First-principles data

PBEsol+U predicts that CaVO2 [C2/m] has a highest spin moment of any atom of 2.357 Bohr magnetons.
DFT (PBEsol) predicts that a neutral vanadium monovacancy (v_{V}) (next to 3 C and 3 N) in Nb3V2C2N3 [P3m1] (40-atom cell) has a DOS within ~0.4 eV of EF of 0.428 states/eV per atom.